diamond(111), with one H on each top C atom, reaction C-H* + ZnEt2 → C-ZnEt* + C2H6 (ligand exchange on a hydrogen-ended surface), 0.88 nm² cell | transition-state theory on RPBE//r2SCAN+rVV10 (remark: not checked against measurements) | decadic logarithm of the rate per available site in 1/s, from the gas phase over the barrier, at 1 Torr and 100 °C: -44.6 | decadic logarithm of the rate per available site in 1/s, from the gas phase over the barrier, at 1 Torr and 200 °C: -35.0 | decadic logarithm of the rate per available site in 1/s, from the gas phase over the barrier, at 1 Torr and 300 °C: -28.7 | decadic logarithm of the rate per available site in 1/s, from the gas phase over the barrier, at 1 Torr and 400 °C: -24.3
SiO2(101) surface (α-cristobalite) bearing 4.9 OH/nm² as single silanols, reaction O-Hf(NEt2)3* + H → O-Hf(NEt2)2* + HNEt2 (ligand's removal by a hydrogen atom; following O-H* + Hf(NEt2)4 → O-Hf(NEt2)3* + HNEt2; the grafted Hf is bonded to one O and one OH of the surface), 1.63 nm² cell | transition-state theory on RPBE//r2SCAN+rVV10 (remark: not checked against measurements; a lower path may exist) | decadic logarithm of the rate per available site in 1/s, from the gas phase over the barrier, at 1 Torr and 100 °C: -0.9 | decadic logarithm of the rate per available site in 1/s, from the gas phase over the barrier, at 1 Torr and 200 °C: 0.4 | decadic logarithm of the rate per available site in 1/s, from the gas phase over the barrier, at 1 Torr and 300 °C: 1.2 | decadic logarithm of the rate per available site in 1/s, from the gas phase over the barrier, at 1 Torr and 400 °C: 1.8
Ge(111), with one H on each top Ge atom, etch step (*Ge)GeCl3 + HCl(g) → *GeH + GeCl4(g) (HCl breaking the last Ge-Ge back bond), 1.25 nm² cell | transition-state theory on r2SCAN+rVV10 (remark: this method missed its lab check on barriers) | log base 10 of the number of barrier crossings per second per open site from the gas at 25 °C and 1 Torr: -30.2 | log base 10 of the number of barrier crossings per second per open site from the gas at 250 °C and 1 Torr: -16.1 | log base 10 of the number of barrier crossings per second per open site from the gas at 600 °C and 1 Torr: -8.4 | log10 of the rate constant in s⁻¹ for passage from the adsorbed state through the TS at 25 °C: -24.7 | log10 of the rate constant in s⁻¹ for passage from the adsorbed state through the TS at 250 °C: -9.2
amorphous Si2N2O with surface concentrations [NH2] = 1.7 nm⁻², [OH] = 3.4 nm⁻² and [NH] = 3.4 nm⁻², etch step (*N)(*O)2Si(NH2) + HF(g) → (*N)(*O)2SiF + NH3(g) (HF replacing NH2), at the Si that starts bonded to O at 1.63, O at 1.64, N at 1.71 and N at 1.72 Å, whose 1.71 Å bond breaks, 1.18 nm² cell | transition-state theory on rev-vdW-DF2//r2SCAN+rVV10 (remark: r2SCAN+rVV10 missed its lab check on barriers; its edge-sharing tetrahedra may be unusually reactive; one patch of a glass that a learned potential made; one site of one small amorphous model; the surface is metastable, as it has a lower form) | log base 10 of the number of barrier crossings per second per open site from the gas at 250 °C and 1 Torr: 4.9 | log base 10 of the number of barrier crossings per second per open site from the gas at 600 °C and 1 Torr: 3.9 | log10 of the rate constant in s⁻¹ for passage from the adsorbed state through the TS at 25 °C: 2.4 | log10 of the rate constant in s⁻¹ for passage from the adsorbed state through the TS at 250 °C: 7.0 | log10 of the rate constant in s⁻¹ for passage from the adsorbed state through the TS at 600 °C: 9.4